With r2SCAN, we obtain for an ordered substitutional alloy with Se occupying 1/16 of the Ge sites in Ge (space group Fd-3m) (neutral Ge15Se cell of symmetry F-43m, in shear on (111) along [11-2], other stresses relaxed) (remark: past the peak, where the crystal may have given way) an interatomic distance of the Ge-Ge neighbours stretched most by the load at 36.8% strain in shear of 2.617 Å.